{"compound": "hexagonal HfNbCS", "space_group": "#187", "method": "r²SCAN", "formation energy [eV/atom]": -1.22}
{"compound": "monoclinic La4CoO8", "space_group": "#15", "method": "r2SCAN+U", "hole mass (at 3° from c) [m_e]": 3.1, "hole mass (at 3° from the normal to the bc plane) [m_e]": 4.8, "hole mass (along b) [m_e]": 5.0}
{"compound": "orthorhombic Ba3Ag3Au2", "space_group": "#63", "method": "r²SCAN", "plasma frequency [eV]": 2.59, "rms Fermi velocity [×10⁵ m/s]": 4.34, "resistivity times mean free path [×10⁻¹⁶ Ω m²]": 34.1, "lowest plasma frequency [eV]": 2.45, "highest plasma frequency [eV]": 2.83, "resistivity times mean free path along best axis [×10⁻¹⁶ Ω m²]": 29.7}
{"compound": "tetragonal Ti2NbPtN", "space_group": "#123", "method": "r²SCAN", "magnetisation [T]": 0.15, "spin polarisation at Fermi level [%]": 29}
{"compound": "Ca2YAgTe4", "space_group": "P2/m", "method": "r2SCAN+rVV10", "bulk over shear modulus": 2.01, "longitudinal sound speed [km/s]": 3.86, "transverse sound speed [km/s]": 2.11, "mean sound speed [km/s]": 2.35, "Debye temperature [K]": 225, "minimum lattice thermal conductivity [W/(m K)]": 0.46}
{"compound": "monoclinic Rb2NaUCl6", "space_group": "#14", "method": "r2SCAN+U shifted to the HSE06 gap", "refractive index at long wavelengths": 1.67, "electronic permittivity": 2.78, "refractive index at 589 nm": 1.71, "birefringence at long wavelengths": 0.003, "birefringence at 589 nm": 0.003, "Abbe number": 19}
{"compound": "cubic RhAsTe", "space_group": "#198", "method": "r2SCAN + spin-orbit coupling", "valence spin splitting [meV]": 65, "conduction spin splitting [meV]": 39}
{"compound": "tetragonal Ti2V2Al", "space_group": "#139", "method": "r²SCAN", "nearest neighbours (V–V) [Å]": 2.62, "nearest neighbours (Ti–V) [Å]": 2.70, "nearest neighbours (Ti–Al) [Å]": 2.78}